* copper at a Σ5 (001) twist grain boundary in face-centered cubic iridium, areal solute density 1.35 atoms/nm²: r²SCAN (remark: this method missed its lab check) solute segregation energy from its most stable site in bulk Ir to the most favourable segregation site (negative for exothermic segregation) -0.27 eV